BiSc2O2 in I4/mmm, No. 139, with the lattice vectors of Y2BiO2 by GGA-PBEsol -> D(E) averaged from about 0.2 eV below to about 0.2 eV above EF 0.153 states/eV per atom
Ga2La3 in I4/mmm, No. 139, with the lattice vectors of La3Cd2 by HSEsol -> calculated band gap 0.00 eV
Os2SrO6 in P-31m, No. 162, (0001)-plane biaxial strain: +0.5% by r²SCANh -> volume 13.8 Å3/atom
SrCa2Se3 in P-3m1 by r2SCAN meta-GGA -> theoretical density 4.048 g/cm³, average nearest-neighbor distance 3.007 angstrom, a-axis lattice constant 4.276 angstrom, lattice parameter c 10.48 angstrom, ⟨d⟩ from the Se site to its 6 NNs 3.025 angstrom
Al8PdTi2 in P4/mmm, No. 123 by SevenNet-0 (machine-learned potential) -> polycrystalline shear modulus in the Voigt-Reuss-Hill approximation 22.06 GPa, Young's modulus (Voigt–Reuss–Hill average) 61.75 GPa, C11 135.9 GPa, C12 74.12 GPa, C13 93.55 GPa, C33 128.6 GPa
CsRb3Cl8 in Cm by GGA-PBEsol -> theoretical density 2.639 g/cm³, average nearest-neighbor distance 2.704 angstrom, a-axis lattice constant 18.16 angstrom, b lattice parameter 6.192 angstrom, lattice parameter c 8.495 angstrom, conventional unit-cell parameter β 117.6 °
antifluorite Na2S in Fm-3m by GGA-PBEsol -> calculated lowest direct band-gap energy E_dir 2.418 eV
Au3NbMg2 in P4/mmm, No. 123 by r2SCAN meta-GGA -> a-axis lattice constant 3.045 angstrom, lattice parameter c 11.26 angstrom, theoretical density 11.66 g/cm³, average nearest-neighbor distance 2.846 angstrom, mean interatomic distance between gold and its 12 nearest neighbouring atoms 2.919 angstrom